Simulation summary

| Crystal | Space group | Case | Functional | Remark | Result |
|---|---|---|---|---|---|
| MgBeSn2As4 | I-4 | Al on Sn's site, site 2d at 0 0.5 0.75, in the growth that favours it most | r2SCAN+rVV10 with HSE06 band edges | - | E_f(q = 0, EF = E_VBM) 0.95 eV; E_f(q = -1, EF = E_VBM) 0.99 eV |
| orthorhombic arsenic pentoxide | - | Si atom occupying an As lattice site (Si_As), site 4a at 0.12 0.03 0.28, in equilibrium with the phases into which the crystal would decompose | r2SCAN with HSE06 band edges | further charges may be stable | E_f(q = +1, EF = E_VBM) 2.94 eV; E_f(q = 0, EF = E_VBM) 2.15 eV; E_f(q = -1, EF = E_VBM) 3.44 eV |